AuCrO4 (space group P-1); r²SCAN+U; elastic shear modulus 59 GPa; Young's modulus E 152 GPa
Ho3FeO6 (space group R-3); r²SCAN; elastic shear modulus 66 GPa; Young's modulus E 174 GPa
Y2NiGaSi5 (space group Amm2); r²SCAN; elastic shear modulus 59 GPa; Young's modulus E 146 GPa
TlGaTe2 (space group I4/mcm); r²SCAN; elastic shear modulus 14 GPa; Young's modulus E 36 GPa
Ti5Sn3 (space group P63/mcm); r²SCAN; elastic shear modulus 54 GPa; Young's modulus E 140 GPa
Ni15Ti4O24 (space group P-3m1); r²SCAN+U; elastic shear modulus 81 GPa; Young's modulus E 213 GPa
Dy3Cd8 (space group R-3m); r²SCAN+rVV10; elastic shear modulus 34 GPa; Young's modulus E 88 GPa
ScRhP (space group Pnma); r²SCAN+rVV10; elastic shear modulus 97 GPa; Young's modulus E 247 GPa
Ca2Bi2O5 (space group P-1); r²SCAN+rVV10; elastic shear modulus 30 GPa; Young's modulus E 77 GPa
Ba2Si3O8 (space group P21/c); r²SCAN; elastic shear modulus 34 GPa; Young's modulus E 87 GPa
Ba2HfO4 (space group I4/mmm); r²SCAN; elastic shear modulus 62 GPa; Young's modulus E 159 GPa
Ho2AlS (space group Cmcm); r²SCAN+rVV10; elastic shear modulus 46 GPa; Young's modulus E 116 GPa
MgAl2SiN4 (space group I-42m); r²SCAN; elastic shear modulus 120 GPa; Young's modulus E 301 GPa
RbAlSiO4 (space group Pna21); r²SCAN; elastic shear modulus 31 GPa; Young's modulus E 76 GPa
Bi4Ge3O12 (space group I-43d); r²SCAN; elastic shear modulus 45 GPa; Young's modulus E 108 GPa
Li4PbMnO6 (space group C2/c); r²SCAN+U; elastic shear modulus 47 GPa; Young's modulus E 121 GPa
Mo3Ru (space group Pm-3n); r²SCAN; elastic shear modulus 117 GPa; Young's modulus E 309 GPa
pyrite-type SnO2 (space group Pa-3); r²SCAN+rVV10; elastic shear modulus 119 GPa; Young's modulus E 305 GPa; vs lab value: SnO2 (P42/mnm): shear modulus = 98 GPa (polycrystal, 293 K), Young's modulus = 263 GPa (298 K)
LaHf3N4 (space group P63/mmc); r²SCAN; elastic shear modulus 146 GPa; Young's modulus E 358 GPa
Zr2TiN (space group P63/mmc); r²SCAN; elastic shear modulus 75 GPa; Young's modulus E 189 GPa
HfS3 (space group P21/m); r²SCAN+D4; elastic shear modulus 26 GPa; Young's modulus E 64 GPa
Rb2Sn2O3 (space group Pnma); r²SCAN+rVV10; elastic shear modulus 10 GPa; Young's modulus E 25 GPa
MnAs2O6 (space group P-31m); r²SCAN+U; elastic shear modulus 76 GPa; Young's modulus E 196 GPa
Bi2In2S5 (space group P-3m1); r²SCAN+rVV10; elastic shear modulus 21 GPa; Young's modulus E 54 GPa